{"compound": "Cs4TlCl5", "space_group": "I4, tetragonal", "system": "+2.4% strain along the [100] axis, no transverse cell relaxation", "method": "PBEsol", "remark": "without LO-TO splitting", "ω_max(Γ) [cm-1]": 122}
{"compound": "Mg3Sc3Cu2", "space_group": "P-62m, hexagonal", "method": "PET-OMat-S (machine-learned potential)", "remark": "without LO-TO splitting", "ω_max(Γ) [cm-1]": 287}
{"compound": "Cd2SnPbPBi3", "space_group": "P1", "system": "on the lattice of Cd2SnPbPSb3", "method": "PBEsol", "remark": "doubtful: the cells may differ in a second way, such as a distortion that only some of them made, so their differences needn't come from the stated change; without LO-TO splitting", "ω_max(Γ) [cm-1]": 316}
{"compound": "MgSiSe3", "space_group": "R-3", "method": "PBEsol+SOC", "cell volume per atom [A^3/atom]": 21.0}